DFT results

| crystal | method | result |
|---|---|---|
| Mo0.25W0.75S2 on ZrS2 | HSE06 with r²SCAN's spin-orbit shift | calculated bandgap of ZrS2 1.98 eV; calculated bandgap of Mo0.25W0.75S2 2.05 eV |
| GaSb/In0.625Ga0.375As0.875Sb0.125 heterostructure on GaSb(001) | HSE06 with spin–orbit coupling | E_c(In0.625Ga0.375As0.875Sb0.125) - E_c(GaSb) -0.850 eV; E_v(GaSb) - E_v(In0.625Ga0.375As0.875Sb0.125) 0.366 eV; calculated bandgap of GaSb 0.589 eV; calculated bandgap of In0.625Ga0.375As0.875Sb0.125 0.106 eV |